First-principles data

Formula  Symmetry  Case  Method  Remark  Result
the transition state of the gas-phase ligand exchange Mo((CH3)3CN)2(N(CH3)2)2 + AlH3 → MoH((CH3)3CN)2(N(CH3)2) + AlH2(N(CH3)2)  -  singlet path, step 2 of 2  ωB97X-V  -  length of the Mo–N bond that is cleaved in the reaction 2.33 Å; Mo-N Mayer bond order (bond broken by the reaction) 0.39; length of the Al–H bond that is cleaved in the reaction 2.08 Å; Al-H Mayer bond order (bond broken by the reaction) 0.21; r(Mo–H) for the bond made in the reaction 1.75 Å; Mayer bond order (MBO) of the Mo–H bond created during the reaction 0.73
AlAs (F-43m) with Te on 3.12% of the As sites (6.8×10²⁰ cm⁻³)  -  periodic array of neutral dopants, at the undoped r2SCAN lattice, no spin-orbit coupling  LAK on r2SCAN geometries  not checked against measurements  EF − E_CBM 0.285 eV
Al,Y-codoped polar orthorhombic (Pca2_1) HfO2 with Al on 3.12% and Y on 3.12% of the cation sites and compensating vacancies on 1.56% of the O sites  -  zero stress, single Hf30AlYO63 SQS, homogeneous polarization switching via the tetragonal phase  r2SCAN+rVV10  the tetragonal structure is distorted  transition-state volume per cation 33.51 Å^3; calculated energy band gap (at the transition state) 4.76 eV
fully H-covered Ge(111) surface (one terminal H per first-layer Ge)  -  loss peak (mostly the Ge-H stretch of GeH bonded to three Ge) in the infrared difference spectrum (after less before, reacting groups only, field normal to the surface, 20 cm-1 line width) of the step Ge-H* + SiMe3(NMe2) → Ge-SiMe3* + HNMe2, A_cell = 1.2 nm²  r2SCAN+rVV10  not checked against measurements; the product may have lower forms  loss of infrared intensity per cell, expressed as that of a single line of equal height 130 km/mol
rearranged fluorinated hex-La2O3(0001) with F, F-substituted at 3.3 O per nm² (2 F per O)  -  A = 1.20 nm² per surface cell  r2SCAN+rVV10  a rebuilt layer, which a real surface needn't reach; from a provisional projection; the slab may be too thin  average ICOHP of intact back bonds to F and O before modification, for surface La that bonds to 1 added F -3.02 eV; average ICOHP of intact back bonds to F and O after modification, for surface La bonded to 1 added F -3.10 eV
amorphous In-Ga-O with In:Ga = 1:1  -  O atom (bonded to 1 In and 2 Ga at 1.85 to 2.15 Å), undefected host, quenched structure no. 6  r2SCAN meta-GGA  such values missed their lab check; a learned potential made the glass  ¹⁷O NMR quadrupolar coupling parameter C_Q 4.98 MHz; η (EFG) 0.15
Ti2AlC  P63/mmc, hexagonal  N bound to the C vacancy, nitrogen with 6 Ti in its first coordination shell  r2SCAN meta-GGA  -  Bader charge on N -1.85 e; QTAIM atomic basin volume of N 11.4 Å^3
magnesium monoxide (MgO)  -  substitutional nickel on the magnesium site, charge 0, spin 1, about Oh symmetry, nucleus: Ni with 6 O at 2.11 Å, part of the defect and with the most spin  HSE06 hybrid DFT  transition-metal guests' couplings missed their lab check; much of the isotropic part may be the PAW potential's error; the orbital term is left out, and may be large  ⁶¹Ni A-tensor principal value (smallest in magnitude) 74.5 MHz; nickel-61 hyperfine interaction tensor eigenvalue of second-largest magnitude 74.5 MHz; largest-magnitude principal value of the ⁶¹Ni hyperfine tensor 74.5 MHz; ⁶¹Ni core-polarisation contact hyperfine term 85.9 MHz
a rearranged form of α-cristobalite SiO2(101) with NH2, after adsorbing 1.2 HF per nm²  -  1.63 nm² cell  r2SCAN+rVV10  the surface is metastable, as it has a lower form  mean Bader charge of added F bonded to 1 Si -0.87 e; mean F-Si bond length for added F bonded to 1 Si 1.586 Å
Cl interstitial in amorphous In-Ga-O (In:Ga = 2:1)  -  site-averaged value  HSE06 + transition-state theory with r2SCAN prefactors  a learned potential made the glass; not checked against measurements; a lower hop is often missed; one hop doesn't show how mobile it is  lg of the lowest-barrier Cl migration-hop rate in s⁻¹, charge -1, at 100 °C -4.7; lg of the lowest-barrier Cl migration-hop rate in s⁻¹, charge -1, at 250 °C 0.3; lg of the lowest-barrier Cl migration-hop rate in s⁻¹, charge -1, at 400 °C 3.1
baddeleyite-type hafnium(IV) oxide  -  sulfur–zirconium defect pair (S_O–Zr_Hf), charge -1, spin 1/2, on the O site with 3 Hf at a mean 2.08 Å, about C1 symmetry, nucleus: Hf with 7 O at 2.05 to 2.26 Å, 5.6 Å from the atom with the most spin  HSE06 hybrid DFT  hardly checked against measurements for such a metal; the isotropic part lacks core polarization  principal component of A(¹⁷⁷Hf) with the smallest absolute value 6.18 MHz; ¹⁷⁷Hf HFC principal value Aii (second largest in magnitude) 6.58 MHz; largest-magnitude principal value of the ¹⁷⁷Hf hyperfine tensor 6.74 MHz
the gas-phase protolysis WCl2F3 + HF → WClF4 + HCl  -  -  PW6B95-D3(BJ)//ωB97X-D3(BJ)  the same calculation in ωB97M-V missed its lab check on transition metals' reaction enthalpies; strong spin-orbit coupling is left out  ΔHr(T = 298 K) -5.1 kJ/mol
gaseous Nb(SH)3  -  name: tris(sulfanyl)niobium  r2SCAN-D4//ωB97X-D3(BJ)  not checked against measurements; the neutral has a lower form; this method's vertical and adiabatic electronic energies are in an impossible order, so at least one is poor  adiabatic electron affinity EA_ad (anion undergoes rearrangement) 3.10 eV
monoclinic ZrO2  P21/c  La on Zr's site next to N on O's site, charge +3, spin 1/2, on the O site with 3 Zr at a mean 2.09 Å, about C1 symmetry, nucleus: La with 6 O at 2.21 to 2.43 Å and 1 N at 3.00 Å, part of the defect, 3.0 Å from the atom with the most spin  PBEsol on HSE06 geometries  -  net spin within the atom's Voronoi cell 0.000 electrons
polar o-phase (Pca21) Hf0.5Zr0.5O2 (101) film with 8 layers of metal ions and vacuum on both sides  -  c-axis polarization, alternating hafnium and zirconium planes, HF uptake of 1 per 37 Å² per side  r2SCAN+rVV10  not checked against measurements; the bare film is only metastable; it may have no barrier to the lower form; sensitive to the arrangement of H; only metastable  ionization energy shift with respect to the bare film (referenced to the bulk band edge, average of both faces) 1.14 eV
solid Fe(C16H23Si)2 (C16H23Si has SMILES CC(C)(C)c1c[c-]([Si](C)(C)C)c2ccccc12)  -  molecular crystal, space group P21/c, 4 formula units per primitive cell, an ordered model of a disordered crystal  rev-vdW-DF2  -  Fe-C bond length (avg.) 2.091 Å; shortest intermolecular carbon–hydrogen contact distance 2.71 Å; shortest H···H contact between neighboring molecules 2.21 Å; shortest C···C contact between neighboring molecules 3.45 Å
β-Si3N4(10-10) covered with NH2 (4.5 nm⁻²) and NH (4.5 nm⁻²)  -  band of the antisymmetric Hf-N stretch of N bonded to two C and Hf (mixed with the rock of CH3 bonded to N; one mode per cell) at the reacting site after the step N-H* + Hf(NMe2)4 → N-Hf(NMe2)3* + HNMe2, A_cell = 1.3 nm²  DFT (PBEsol)  not checked against measurements; the product may have lower forms; less sure, as it couples to atoms that were held  per-cell infrared absorption intensity for light polarized normal to the surface 0.6 km/mol
amorphous In-Ga-O with In:Ga = 3:1  -  O atom (bonded to 3 In at 2.09 to 2.12 Å), undefected host, quenched structure no. 7  HSE06 on r2SCAN geometries  such values missed their lab check; a learned potential made the glass  ¹⁷O NMR quadrupolar coupling parameter C_Q 3.33 MHz
charge-compensated Er-doped tetragonal ZrO2 (P42/nmc) with Er on 6.25% of cation sites and vacancies on 1.56% of O sites  -  εxx = εyy = 0% referred to the polar phase's (001) plane, this phase's own lowest-energy orientation, one SQS realization, Zr30Er2O63  HSE06 on r2SCAN+rVV10 geometries  not checked against measurements; 4f levels left out  shift of the highest occupied level from its position in the polar Pca2_1 film, using anion alignment -0.12 eV; anion-aligned conduction band edge, with the polar Pca21 film's conduction band edge as zero 0.63 eV
columbium carbide (NbC)  Fm-3m, cubic  F bound to the Nb vacancy, F environment: 5 Nb + 7 C, off-lattice host C  r2SCAN+rVV10 on rescaled r2SCAN geometries  not checked against measurements  vacancy trapping energy of interstitial fluorine neglecting zero-point energy (positive when trapping is favorable) 3.60 eV; vacancy trap binding energy for the fluorine interstitial (attraction positive, r2SCAN ZPVE included) 3.61 eV
adsorbed methanol on the bare (0001) surface of rhenium  -  molecular adsorbate, areal density 0.95 nm⁻²  rev-vdW-DF2  -  shortest bond from adsorbate O to surface Re 2.31 Å
InAlP2  P-4m2, tetragonal  substitutional tantalum on the indium site  r2SCAN meta-GGA  -  QTAIM charge of the Ta atom with the defect in the +2 charge state 1.75 e; QTAIM charge of the Ta atom with the defect in the +1 charge state 1.60 e; QTAIM charge of the Ta atom with the defect in the 0 charge state 1.42 e
ScAl7N8  Cm, monoclinic  silver interstitial, atomically ordered alloy  DD-RSH-CAM  a lower state may be missing; the carriers may be the host's own; a charge may not be stable; this method missed its lab check  most positive stable charge 3 e
the gas-phase dissociative ionization e⁻ + WCl4(OiPr)2 → WCl3(OiPr)2⁺ + Cl + 2 e⁻  -  -  PBE0-D3(BJ)//ωB97X-D3(BJ)  not checked against measurements  0 K thermochemical threshold energy 9.71 eV